| Crystal | Case | Method | Remark | Barrier to permeation (highest point of the easiest path through the glass, relative to the free gas) [eV] | Barrier to diffusion (highest point of the easiest path through the glass, relative to the lowest site) [eV] |
|---|---|---|---|---|---|
| amorphous MgAl2O4 | one triplet O2 molecule, at one cell's bottleneck, in a ring of 3 Al, 2 Mg and 5 O atoms, centred 1.61 Å from the nearest atom of the undisturbed glass, closest contact O to O 2.21 Å | rev-vdW-DF2 on r2SCAN+rVV10 geometries | not checked against measurements; a learned potential made the glass; bonds of the glass change; the search can miss sites where the gas takes an electron or reacts; for the intact gas, which may also react with the glass; the gas is partly an ion, which semilocal DFT favours; a lower path may be missing | 2.99 | 2.52 |
| amorphous GeO2 | one NH3 molecule, at one cell's bottleneck, in a ring of 11 Ge and 11 O atoms, centred 1.67 Å from the nearest atom of the undisturbed glass, closest contact H to O 2.16 Å | rev-vdW-DF2 on r2SCAN+rVV10 geometries | not checked against measurements; a learned potential made the glass; a lower path may be missing | 0.03 | 1.31 |
| amorphous SiCN:H dielectric whose H atomic fraction is 21% (represented by Si46N32C26H28) | one Xe atom, at one cell's bottleneck, in a ring of 11 Si, 4 C and 7 N atoms, centred 1.66 Å from the nearest atom of the undisturbed glass, closest contact Xe to H 2.37 Å | r2SCAN on r2SCAN+rVV10 geometries | not checked against measurements; the glass is a bond-switching model; counted from a lower form of the glass | 4.34 | 4.29 |
| glassy Y2O3 | one He atom, at one cell's bottleneck, in a ring of 3 Y and 3 O atoms, centred 1.68 Å from the nearest atom of the undisturbed glass, closest contact He to O 2.08 Å | rev-vdW-DF2 on r2SCAN+rVV10 geometries | not checked against measurements; a learned potential made the glass; bonds of the glass change | 1.49 | 1.31 |